FeNiTe (P-3m1, #164) by HSEsol => net magnetic moment 1.21 μB/atom
uranyl metaborate (C2, #5), sheet, 2-layer by LDA+U+SOC => computed smallest direct gap 3.470 eV
Al6P2As3Sb (Pmm2, #25), neutral phosphorus vacancy (site 2 of 2), relative to the pure elements, supercell of 24 atoms by SevenNet-0 (machine-learned potential) => formation energy 3.59 eV
Pt3In2 (P63/mmc), Ge substituting for In (site 1 of 3), 1 in 16 by mBEEF (remark: doubtful: it includes the strain energy of another functional's geometry) => substitution energy 0.28 eV
Mg2YAu (Cmcm), (001) surface, 12.0 Å film by r2SCAN+SOC (remark: doubtful: it includes the strain energy of another functional's geometry) => surface energy 1.04 J/m2
(100) CsAuS surface (Cmcm, #63), slab thickness = 10.4 Å by TM => surface energy 0.22 J/m2
Ti6HfIn (Amm2, #38) by SCAN+rVV10 => density of states within about 0.4 eV of the Fermi level 1.148 states/eV per atom
CuAu5Sn4 (I4), (110) surface, 17.8 Å film by N12 => density of states within about 0.2 eV of the Fermi level 0.397 states/eV per atom